{"formula": "bare Ru(0001) surface", "case": "surface Ru atom (bonded to 9 Ru, and to O of the adsorbate; level with the adsorbate-free surface's top heavy atom; one of 2 alike) beside reacted Cr(CO)6 (split into C4CrO4 (on Ru) and 2 × CO (on Ru)), coverage 0.99 × 10¹⁴ cm⁻²", "xc": "PBEsol ΔSCF on r2SCAN+rVV10 geometries", "remark": "its lab check passed, but had no case like this; other products may be lower", "Ru 3d5/2 XPS peak position on a Fermi-referenced binding-energy scale calibrated with one measured line [eV]": 279.81, "Ru 3d5/2 core-level shift with respect to the substrate line [eV]": -0.18}